According to vdW-DF2, MeNH2 adsorbed on bare TiN(100) (molecularly adsorbed at 0.86 per nm²) (remark: the program warned about an electronic state) has a shortest N-Ti bond length between adsorbate and surface of 2.35 Å. At the r2SCAN+rVV10 level, EtNH2 adsorbed on bare anatase TiO2(101) (molecularly adsorbed at 0.86 per nm²) shows a shortest N-Ti bond length between adsorbate and surface of 2.27 Å, a largest C-N bond length change upon adsorption of 0.017 Å and a largest C-H bond length change upon adsorption of -0.010 Å.